We ran transition-state theory on optB88-vdW//r²SCAN+rVV10 (no better than guessing on published processes) on the initial uptake of tetrakis(dimethylamido)molybdenum after the inhibitor acetylacetone (enol) (100 Pa; a full layer wherever it stays) on bare Mo(110) versus amorphous Si3N4 with 4.3 NH2 and 4.3 NH per nm² (precursor at 10 Pa) (remark: r2SCAN+rVV10 missed its lab check on sticking probabilities; first steps on ideal surfaces, not a film's selectivity; one patch of a glass that a learned potential made; the limits are for a further step that takes 1 s or no time; the reference surface relaxed to a lower form; the slab has a lower form; this approach missed its lab check on selectivity; uptake on Mo(110) may be too high) and found that its lower limit of log10 of the uptake rate on Mo(110) over that on Si3N4 (150 °C) is 34.3, its lower limit of log10 of the uptake rate on Mo(110) over that on Si3N4 (250 °C) is 27.3, its lower limit of log10 of the uptake rate on Mo(110) over that on Si3N4 (350 °C) is 22.5, its upper limit of log10 of the uptake rate on Mo(110) over that on Si3N4 (150 °C) is 56.5, its upper limit of log10 of the uptake rate on Mo(110) over that on Si3N4 (250 °C) is 45.2 and its upper limit of log10 of the uptake rate on Mo(110) over that on Si3N4 (350 °C) is 37.5.